Computed values

Ba3Sr3As4P2 [P-62m] was studied in r2SCAN+rVV10 and r2SCAN, where its strongest infrared line wavenumber equals 195 cm^-1, its maximum IR mode intensity equals 840 km/mol, its total infrared intensity equals 2479 km/mol and its highest infrared-active longitudinal optical mode frequency equals 224 cm^-1.

Ag2ZrF6 [No. 136] was studied in DFT (r2SCAN), where its strongest infrared line wavenumber equals 457 cm^-1, its maximum IR mode intensity equals 1460 km/mol, its total infrared intensity equals 2705 km/mol and its highest infrared-active longitudinal optical mode frequency equals 563 cm^-1.

Mn3WO6 [No. 148] was studied in r2SCAN+U and HSE06, where its strongest infrared line wavenumber equals 555 cm^-1, its maximum IR mode intensity equals 2259 km/mol, its total infrared intensity equals 10895 km/mol and its highest infrared-active longitudinal optical mode frequency equals 744 cm^-1.

Within r2SCAN+U and HSE06, Mn2ZrGe4O12 [No. 125] is found to have a strongest infrared line wavenumber of 743 cm^-1, a maximum IR mode intensity of 3348 km/mol, a total infrared intensity of 13662 km/mol and a highest infrared-active longitudinal optical mode frequency of 865 cm^-1.

Within r2SCAN+U+rVV10 and HSE06, Cs3Ti2Br9 [Cmc21] is found to have a strongest infrared line wavenumber of 219 cm^-1, a maximum IR mode intensity of 411 km/mol, a total infrared intensity of 1935 km/mol and a highest infrared-active longitudinal optical mode frequency of 300 cm^-1.

AgBiMo2O8 [No. 82] was studied in DFT (r2SCAN), where its strongest infrared line wavenumber equals 726 cm^-1, its maximum IR mode intensity equals 4388 km/mol, its total infrared intensity equals 13382 km/mol and its highest infrared-active longitudinal optical mode frequency equals 878 cm^-1.

Within r2SCAN+U and HSE06, Sr3YCr2O8 [No. 1] is found to have a strongest infrared line wavenumber of 606 cm^-1, a maximum IR mode intensity of 2130 km/mol, a total infrared intensity of 15259 km/mol and a highest infrared-active longitudinal optical mode frequency of 797 cm^-1.

Within DFT (r2SCAN), Sc2S3 [No. 12] is found to have a strongest infrared line wavenumber of 242 cm^-1, a maximum IR mode intensity of 915 km/mol, a total infrared intensity of 4180 km/mol and a highest infrared-active longitudinal optical mode frequency of 397 cm^-1.

Within r2SCAN+rVV10 and r2SCAN, SrCa5Se6 [No. 12] is found to have a strongest infrared line wavenumber of 179 cm^-1, a maximum IR mode intensity of 966 km/mol, a total infrared intensity of 3376 km/mol and a highest infrared-active longitudinal optical mode frequency of 264 cm^-1.

Within r2SCAN+rVV10 and r2SCAN, UB2O6 [C2/c] is found to have a strongest infrared line wavenumber of 1399 cm^-1, a maximum IR mode intensity of 3688 km/mol, a total infrared intensity of 8474 km/mol and a highest infrared-active longitudinal optical mode frequency of 1574 cm^-1.

beta-Li2TiO3 [C2/c] was studied in DFT (r2SCAN), where its strongest infrared line wavenumber equals 255 cm^-1, its maximum IR mode intensity equals 1977 km/mol, its total infrared intensity equals 6410 km/mol and its highest infrared-active longitudinal optical mode frequency equals 773 cm^-1.

Within DFT (r2SCAN), Sr2InTaO6 [C2/m] is found to have a strongest infrared line wavenumber of 581 cm^-1, a maximum IR mode intensity of 1352 km/mol, a total infrared intensity of 9979 km/mol and a highest infrared-active longitudinal optical mode frequency of 742 cm^-1.

CdZnSeS [No. 156] was studied in DFT (r2SCAN), where its strongest infrared line wavenumber equals 250 cm^-1, its maximum IR mode intensity equals 320 km/mol, its total infrared intensity equals 908 km/mol and its highest infrared-active longitudinal optical mode frequency equals 330 cm^-1.

Sr4SnSe5 [No. 79] was studied in r2SCAN+rVV10 and r2SCAN, where its strongest infrared line wavenumber equals 145 cm^-1, its maximum IR mode intensity equals 557 km/mol, its total infrared intensity equals 2372 km/mol and its highest infrared-active longitudinal optical mode frequency equals 201 cm^-1.

Within DFT (r2SCAN), TiSnGeO6 [No. 163] is found to have a strongest infrared line wavenumber of 317 cm^-1, a maximum IR mode intensity of 3687 km/mol, a total infrared intensity of 10459 km/mol and a highest infrared-active longitudinal optical mode frequency of 767 cm^-1.

CaCoN [P4/mmm] was studied in r2SCAN+U and PBEsol+U, where its strongest infrared line wavenumber equals 775 cm^-1, its maximum IR mode intensity equals 1580 km/mol, its total infrared intensity equals 2523 km/mol and its highest infrared-active longitudinal optical mode frequency equals 864 cm^-1.